Compound, Symmetry, Functional, Result
cubic Ba2MgIrO6, Fm-3m, r²SCAN, one-dimensional rms displacement of Ba atoms at 0 K 0.034 Å; one-dimensional rms displacement of Mg atoms at 0 K 0.050 Å; one-dimensional rms displacement of Ir atoms at 0 K 0.025 Å; one-dimensional rms displacement of O atoms at 0 K 0.057 Å
orthorhombic CaScO(BO3), Pnma, r²SCAN, one-dimensional rms displacement of Ca atoms at 0 K 0.046 Å; one-dimensional rms displacement of Sc atoms at 0 K 0.043 Å; one-dimensional rms displacement of B atoms at 0 K 0.053 Å; one-dimensional rms displacement of O atoms at 0 K 0.058 Å
orthorhombic Pd5Al3, Pbam, r²SCAN, one-dimensional rms displacement of Pd atoms at 0 K 0.037 Å; one-dimensional rms displacement of Al atoms at 0 K 0.053 Å
monoclinic Cd2P3I, C2/c, r²SCAN, one-dimensional rms displacement of Cd atoms at 0 K 0.046 Å; one-dimensional rms displacement of P atoms at 0 K 0.049 Å; one-dimensional rms displacement of I atoms at 0 K 0.046 Å
CoO, R-3m, r2SCAN+U, one-dimensional rms displacement of Co atoms at 0 K 0.039 Å; one-dimensional rms displacement of O atoms at 0 K 0.055 Å
triclinic CaSn2O5, P-1, r²SCAN, one-dimensional rms displacement of Ca atoms at 0 K 0.047 Å; one-dimensional rms displacement of Sn atoms at 0 K 0.032 Å; one-dimensional rms displacement of O atoms at 0 K 0.057 Å
Sr2Cu2CoO2S2, I4/mmm, r²SCAN, one-dimensional rms displacement of Sr atoms at 0 K 0.041 Å; one-dimensional rms displacement of Cu atoms at 0 K 0.058 Å; one-dimensional rms displacement of Co atoms at 0 K 0.042 Å; one-dimensional rms displacement of O atoms at 0 K 0.060 Å; one-dimensional rms displacement of S atoms at 0 K 0.053 Å
Ca2CdP2, Cmc21, r²SCAN, one-dimensional rms displacement of Ca atoms at 0 K 0.054 Å; one-dimensional rms displacement of Cd atoms at 0 K 0.041 Å; one-dimensional rms displacement of P atoms at 0 K 0.053 Å
tetragonal MgGaAlTe4, I-4, r2SCAN+rVV10, one-dimensional rms displacement of Mg atoms at 0 K 0.063 Å; one-dimensional rms displacement of Ga atoms at 0 K 0.047 Å; one-dimensional rms displacement of Al atoms at 0 K 0.055 Å; one-dimensional rms displacement of Te atoms at 0 K 0.042 Å
orthorhombic YIrGe2, Immm, r²SCAN, one-dimensional rms displacement of Y atoms at 0 K 0.040 Å; one-dimensional rms displacement of Ir atoms at 0 K 0.029 Å; one-dimensional rms displacement of Ge atoms at 0 K 0.040 Å
hexagonal Rh2(SeO3)3, P6_3/m, r²SCAN, one-dimensional rms displacement of Rh atoms at 0 K 0.033 Å; one-dimensional rms displacement of Se atoms at 0 K 0.037 Å; one-dimensional rms displacement of O atoms at 0 K 0.060 Å
half-Heusler TiFeSb, -, r²SCAN, one-dimensional rms displacement of Ti atoms at 0 K 0.045 Å; one-dimensional rms displacement of Fe atoms at 0 K 0.040 Å; one-dimensional rms displacement of Sb atoms at 0 K 0.033 Å
monoclinic trimanganese bis(orthophosphate), P2_1/c, r2SCAN+U, one-dimensional rms displacement of Mn atoms at 0 K 0.047 Å; one-dimensional rms displacement of P atoms at 0 K 0.041 Å; one-dimensional rms displacement of O atoms at 0 K 0.059 Å
rhombohedral MgMn(CO3)2, R-3, r2SCAN+U, one-dimensional rms displacement of Mg atoms at 0 K 0.051 Å; one-dimensional rms displacement of Mn atoms at 0 K 0.044 Å; one-dimensional rms displacement of C atoms at 0 K 0.049 Å; one-dimensional rms displacement of O atoms at 0 K 0.057 Å
tetragonal Zr2Cu, I4/mmm, r²SCAN, one-dimensional rms displacement of Zr atoms at 0 K 0.038 Å; one-dimensional rms displacement of Cu atoms at 0 K 0.055 Å
RhSbS, Pca21, r²SCAN, one-dimensional rms displacement of Rh atoms at 0 K 0.032 Å; one-dimensional rms displacement of Sb atoms at 0 K 0.031 Å; one-dimensional rms displacement of S atoms at 0 K 0.044 Å
hexagonal ordered Hf0.5Zr0.5N, P6_3/mmc, r²SCAN, one-dimensional rms displacement of Hf atoms at 0 K 0.027 Å; one-dimensional rms displacement of Zr atoms at 0 K 0.030 Å; one-dimensional rms displacement of N atoms at 0 K 0.049 Å
triclinic C4H14F2N2O10P2U2, P-1, r2SCAN+rVV10, one-dimensional rms displacement of F atoms at 0 K 0.067 Å
T′-praseodymium cuprate, -, r²SCAN, one-dimensional rms displacement of Pr atoms at 0 K 0.032 Å; one-dimensional rms displacement of Cu atoms at 0 K 0.039 Å; one-dimensional rms displacement of O atoms at 0 K 0.057 Å
monoclinic LiBa2B5O10, P2_1/m, r²SCAN, one-dimensional rms displacement of Li atoms at 0 K 0.076 Å; one-dimensional rms displacement of Ba atoms at 0 K 0.038 Å; one-dimensional rms displacement of B atoms at 0 K 0.053 Å; one-dimensional rms displacement of O atoms at 0 K 0.058 Å
monoclinic GeSi2S6, C2/c, r²SCAN, one-dimensional rms displacement of Ge atoms at 0 K 0.043 Å; one-dimensional rms displacement of Si atoms at 0 K 0.049 Å; one-dimensional rms displacement of S atoms at 0 K 0.058 Å
rhombohedral MnGa, R-3m, r²SCAN, one-dimensional rms displacement of Mn atoms at 0 K 0.043 Å; one-dimensional rms displacement of Ga atoms at 0 K 0.046 Å
monoclinic silver indium tungsten oxide, P2/c, r²SCAN, one-dimensional rms displacement of Ag atoms at 0 K 0.045 Å; one-dimensional rms displacement of In atoms at 0 K 0.034 Å; one-dimensional rms displacement of W atoms at 0 K 0.028 Å; one-dimensional rms displacement of O atoms at 0 K 0.056 Å
tetragonal Zr3GeO8, I-42m, r²SCAN, one-dimensional rms displacement of Zr atoms at 0 K 0.033 Å; one-dimensional rms displacement of Ge atoms at 0 K 0.033 Å; one-dimensional rms displacement of O atoms at 0 K 0.054 Å